Hf$_{2}$PtNiSi$_{4}$ (space group Pm) by DFT-PBE (remark: doubtful: it includes the strain energy of another functional's geometry) -> formation energy from the elements -0.5 eV per atom
ScSbCo$_{2}$O$_{6}$ (space group R3) by PBE+U -> formation energy from the elements -2.2 eV per atom
BiInGa2O6 (space group R-3), R-3 order with 0% unlike pairs by SevenNet-l3i5 (machine-learned potential) -> formation energy from the elements -1.6 eV per atom
Co$_{2}$NiRuSi$_{8}$ (space group Pmm2) by AM05 (remark: doubtful: it includes the strain energy of another functional's geometry) -> formation energy from the elements -0.5 eV per atom
Pb$_{8}$SSe$_{3}$Te$_{4}$ (space group C2/m) by DFT (LDA) (remark: doubtful: it includes the strain energy of another functional's geometry) -> formation energy from the elements -0.4 eV per atom
Ge$_{2}$SbGaTe$_{5}$ (space group P3m1) by optB86b-vdW (remark: doubtful: it includes the strain energy of another functional's geometry) -> formation energy from the elements -0.1 eV per atom
LiPtGaCl$_{6}$ (space group P$\bar{3}$1c) by MACE-MPA-0 (machine-learned potential) -> formation energy from the elements -1.0 eV per atom
Cs$_{2}$LiInBr$_{6}$ (space group P4/mmm) by DFT-PBE (remark: doubtful: it includes the strain energy of another functional's geometry) -> formation energy from the elements -1.4 eV per atom
CuSbSe2 (space group Immm) by r²SCAN+rVV10 (remark: doubtful: it includes the strain energy of another functional's geometry) -> formation energy from the elements 0.0 eV per atom; vs experiment: CuSbSe2 (Pnma): formation enthalpy = -98.5 kJ/mol (298 K, EMF)
Mn$_{3}$Fe$_{2}$Ni$_{5}$ (space group P4/mmm) by DFT-PBE -> formation energy from the elements 0.0 eV per atom
Cu2Al2HfSnO8 (space group Imm2) by DFT-r2SCAN -> formation energy from the elements -2.2 eV per atom
Sr$_{7}$CaSn$_{8}$O$_{24}$ (space group Pm$\bar{3}$m) by MACE-MPA-0 (machine-learned potential) -> formation energy from the elements -2.3 eV per atom
WTeO$_{6}$ (space group Pmmn) by rev-vdW-DF2 -> formation energy from the elements -1.4 eV per atom
CsTlBrF$_{2}$ (space group Imm2) by PET-MAD-S 1.6 (machine-learned potential) -> formation energy from the elements -2.1 eV per atom
VTaTe$_{4}$ (space group P2/m) by PET-OMat-S (machine-learned potential) (remark: doubtful: it relaxed to a cell whose proportions differ from the given one's by over 8%) -> formation energy from the elements -0.3 eV per atom
α-quartz SiO2 (space group P3221) by DFT (LDA) (remark: doubtful: it includes the strain energy of another functional's geometry) -> formation energy from the elements -3.1 eV per atom; vs experiment: formation enthalpy = -911 kJ/mol (α quartz, 298.15 K)
KLaHf$_{2}$O$_{6}$ (space group Amm2) by DFT-PBEsol -> formation energy from the elements -3.3 eV per atom
CoCu (space group R$\bar{3}$m) by DFT-PBE (remark: doubtful: it includes the strain energy of another functional's geometry) -> formation energy from the elements 0.1 eV per atom
MnPtP (space group F$\bar{4}$3m) by DFT-PBE -> formation energy from the elements -0.3 eV per atom
CuAlMo$_{2}$O$_{8}$ (space group P2) by DFT-r2SCAN -> formation energy from the elements -2.2 eV per atom
HfWO$_{5}$ (space group Pm) by DFT-PBEsol -> formation energy from the elements -2.7 eV per atom
MgS (space group P6$_{3}$mc) by PBE+D3(BJ) (remark: doubtful: it includes the strain energy of another functional's geometry) -> formation energy from the elements -1.5 eV per atom; vs experiment: MgS (rock salt, Fm-3m): formation enthalpy = -346 kJ/mol
SrPbTi$_{2}$O$_{6}$ (space group Imm2) by DFT-PBE -> formation energy from the elements -2.7 eV per atom
Hf$_{2}$ZrS$_{6}$ (space group P$\bar{3}$m1) by PBE+D3(BJ) -> formation energy from the elements -1.7 eV per atom